First-principles data

PBE gives LiCrC2O6 (space group R32, No. 155) a total magnetic moment per atom of 0.3 μB/atom.
HSE06 gives In2GaP2As (space group P3m1, No. 156) a calculated lowest direct bandgap of 0.816 eV.